| crystal | symmetry | system | functional | a [Å] | cell parameter along the b axis [Å] | c [Å] | theoretical density [g cm⁻³] | average nearest-neighbour interatomic distance [Å] | smallest first-neighbour distance of molybdenum [Å] |
|---|---|---|---|---|---|---|---|---|---|
| MoAg | Cmmm | +1% uniaxial strain along [001] | PBE | 3.328 | 4.151 | 4.790 | 10.23 | 2.660 | 2.660 |